Simulation summary

surface reaction Ru(acac)2(CO)2* -> Ru(CH3C(O)CHC(CH2)O)(acac)(CO)2* + H* on the (0001) surface of Ru precovered with 3.8 NH per nm², 1.59 nm² cell, acac: acetylacetonate by RPBE//rev-vdW-DF2 => change in apparent activation energy relative to the clean surface, both measured from the gas phase 0.82 eV